CsNaPbF6 in P312, In atom occupying a Pb lattice site, 25% In by r²SCAN+rVV10 -> cell spin magnetic moment 1 μ_B, maximum local spin moment 0.155 μ_B
hexagonal perovskite barium nickelate, Cu atom occupying a Ni lattice site, 1 in 6 by PBEsol+U -> cell spin magnetic moment 1 μ_B, maximum local spin moment 0.486 μ_B
fergusonite YNbO4 in C2/c, Re substituting for Y, 1 in 8 by BLYP -> cell spin magnetic moment 2 μ_B, maximum local spin moment 1.671 μ_B
Co2FeAl in Fm-3m, Zn substituting for Co, 1 in 16 by HISS (remark: doubtful) -> cell spin magnetic moment 43.06 μ_B